Simulation summary

Within DFT-HSE06, SrNF [C2/m] is found to have a sizes of the largest moments within atomic spheres (N) of 0.30 μB.
Within DFT-r2SCAN, Y4Co2InGe4 [C2/m, no. 12] is found to have an elastic constant (C44) of 79.1 GPa, an elastic constant (C55) of 50.8 GPa, an elastic constant (C66) of 69.4 GPa, an elastic constant (C15) of -12.5 GPa, an elastic constant (C25) of 10.4 GPa and an elastic constant (C35) of 3.6 GPa.